With MACE-MPA-0 (machine-learned potential), we obtain for SnTiGeSiO₈ in P1, no. 1 (remark: doubtful: the cell and its end members may not have kept one structure) a ΔE_mix vs. C2 Sn₂GeSiO₈ and C2 Ti₂GeSiO₈ of -6.241 meV/atom.